Calculated properties

## Ca$_2$Pt$_4$GeSi$_3$ in P-4m2, No. 115
r2SCAN results
bulk modulus: 135 GPa

## Sc$_3$NiZn in Cmcm, No. 63
r2SCAN results
bulk modulus: 82 GPa

## CuPt2B in Cmcm, no. 63
r2SCAN results
bulk modulus: 234 GPa

## BaIrGe$_3$ in I4mm, No. 107
r2SCAN results
bulk modulus: 90 GPa